When an O atom (bonded to 3 Ga at 1.87 to 1.92 Å) in amorphous 1:4:1 indium-gallium-zinc oxide (non-defective cell, melt-quench realization 1) is calculated with r²SCAN (remark: such values missed their lab check; a learned potential made the glass), the ¹⁷O quadrupole coupling constant (C_Q) is 4.60 MHz and the quadrupolar asymmetry is 0.27.
When an O atom (bonded to 2 In and 2 Zn; 3.43 Å from the defect) at interstitial H (charge -1; as a hydroxyl; nearest metals Zn at 2.7 Å, In at 2.8 Å, In at 2.8 Å, In at 2.8 Å and Zn at 2.9 Å) in amorphous 5:1:3 indium-gallium-zinc oxide is calculated with HSE06 on r2SCAN geometries (remark: such values missed their lab check; a learned potential made the glass; it may ionize in a larger cell; metals trap two of the electrons, and in HSE06 such forms are almost never as stable as charge +1; includes a lasting rearrangement of the glass; the sign means little, as η is near 1), the ¹⁷O quadrupole coupling constant (C_Q) is -2.09 MHz.